DFT results

compound, system, theory, remark, Co 2p3/2 BE shift from the substrate signal [eV], ΔBE_initial(Co 2p3/2) vs. substrate peak [eV], ΔBE_final(Co 2p3/2) vs. substrate peak [eV]
bare Co(0001) slab, "surface Co atom (bonded to 9 Co, and to 3 C of the adsorbate; level with the adsorbate-free surface's top heavy atom) beside intact adsorbed Mo(C6H6)2, coverage 1.19 per nm²", r2SCAN ΔSCF on r2SCAN+rVV10 geometries, "its lab check passed, but had no case like this; partly dissociated, with a bond stretched by over 18%; about the mean of a spin-split line", 0.04, -0.01, 0.05